{"compound": "monoclinic Sr₂CaIn₂As₄", "space_group": "No. 12", "method": "r²SCAN", "calculated band-gap energy [eV]": 0.55}
{"compound": "skutterudite IrP₃", "system": "substitutional Pb on the P site (Pb(P)), 1 in 24", "method": "HSE", "energy of substitution [eV]": 3.45}
{"compound": "K2PdS2", "space_group": "Pbam", "system": "(100) surface, 13.6 Å film", "method": "HSE", "mean nearest-neighbour (NN) spacing [angstrom]": 2.667, "extent of the slab's atomic coordinates along the surface normal [angstrom]": 12.73, "shortest interatomic contact [angstrom]": 2.343}
{"compound": "tetragonal MgAlGaSnAs₄", "space_group": "No. 82", "method": "HSE", "calculated band-gap energy [eV]": 1.59}